DFT results

We ran r²SCAN on the (320) surface of YGaN2 (Pna21) and found that its surface energy is 1.39 J/m².
When Ta3Si4 (I4/mmm) is calculated with r²SCAN, the magnetization M is 0.00 μB/atom.
When the point defect V_Al^{0} in AlGa2AsSe3 (Cm) is calculated with r²SCAN, the vacancy-induced change in total magnetic moment is 0.00 Bohr magnetons.
When Ti3N2 (Immm) is calculated with r2SCAN+rVV10, the shear modulus of elasticity is 135 GPa and the tensile modulus is 337 GPa.
When BiTeSe4 (P2/m) is calculated with optB86b-vdW, the crystallographic density Dx is 6.56 g/cc, the energy above the convex hull of competing phases is 86 meV/atom and the N(EF) is 0.49 per eV per atom.
We ran r²SCAN on the In2AsS(1 1 0) surface (P4/mmm) and found that its WF is 4.12 eV.
When Sr3SbBO3 (P63/mmc) is calculated with r2SCANh, the cell volume per atom is 21.1 Å3/atom.
When AlCo2Y2 (Immm) is calculated with GGA-PBEsol, the crystallographic density Dx is 6.02 g/cc, the energy above the convex hull of competing phases is -11 meV/atom and the N(EF) is 0.83 per eV per atom.
We ran r²SCAN on GaCdSbTe (Pmn21) and found that its electronic dielectric permittivity εel (r2SCAN meta-GGA) is 10.93.
When TaTi2C2 (C2/m) is calculated with r²SCAN, the computed Eg is 0.00 eV.
We ran the RPA on the rivals' mixture (on r2SCAN's orbitals) on ilmenite-type ZnGeO3 and found that its E_RPA(compound) − E_RPA(competing phases) is 10 meV/atom.
When HoO4N (Aem2) is calculated with optB86b-vdW, the cell volume per atom is 12.2 Å3/atom.
We ran r²SCAN on Cu3Co (R-3m) and found that its ΔEf is 0.07 eV/atom.
We ran r2SCAN+rVV10 on CuUSb2 (P21/m) and found that its crystallographic density Dx is 9.86 g/cc, its energy above the convex hull of competing phases is 1 meV/atom, its cohesive energy Ec is 4.38 eV/atom and its N(EF) is 0.44 per eV per atom.
We ran r2SCAN+rVV10 on InSbS3 (Pnma) and found that its magnetization M is 0.00 μB/atom.
We ran r²SCAN on AcNaS2 (R-3m) and found that its magnetization M is 0.00 μB/atom.